DFT results

According to r2SCAN+rVV10, Y<sub>6</sub>SnSb<sub>5</sub> (space group C2/m, monoclinic) has a wavelength (dip in reflectance) of 570 nm and a reflectance (dip in reflectance) of 33 %.

According to r2SCAN+rVV10, Mg<sub>2</sub>Ga<sub>2</sub>Se<sub>4</sub>S (space group P-3m1, trigonal) has a band centre from the valence band top (filled shells, S 3p) of -2.48 eV.

At the r2SCAN level, Ca<sub>3</sub>WO<sub>5</sub>Cl<sub>2</sub> (space group Pnma, orthorhombic) shows an electron effective mass of 2.60 electron masses.

At the r2SCAN+rVV10 level, Cs<sub>2</sub>PbGeCl<sub>6</sub> (space group Fm-3m, cubic) shows an electron effective mass of 0.31 electron masses.

According to HSE06, Eu<sub>2</sub>GeOsO<sub>8</sub> (space group C2, monoclinic) has a computed least direct gap of 0.96 eV.

At the r2SCAN level, LaAgGa3 (space group I4mm) shows an electrons per atom (filled shells, La 5d) of 2.1, a band centre from the Fermi level (filled shells, La 5d) of -2.33 eV, an electrons per atom (filled shells, La 4f) of 0.2, a band centre from the Fermi level (filled shells, La 4f) of -1.58 eV, an electrons per atom (filled shells, Ag 4d) of 9.6 and a band centre from the Fermi level (filled shells, Ag 4d) of -5.66 eV.

According to r2SCAN, LaB3O6 (space group P21/c) has an electron density of states mass of 29 m_e, an effective density of conduction states at 300 K of 3.9e+21 per cm³, a distance to the next conduction band of 0.00 eV, a hole mass of 4.2 m_e, a hole density of states mass of 4.9 m_e and an effective density of valence states at 300 K of 2.7e+20 per cm³.

At the r2SCAN+rVV10 shifted to the HSE06 gap level, C<sub>16</sub>H<sub>14</sub>I<sub>2</sub>N<sub>2</sub> (space group P2<sub>1</sub>/c, monoclinic) shows a refractive index at long wavelengths of 1.87, an electronic permittivity of 3.49, a refractive index at 589 nm of 1.94, a birefringence at long wavelengths of 0.209, a birefringence at 589 nm of 0.222 and a Abbe number of 17.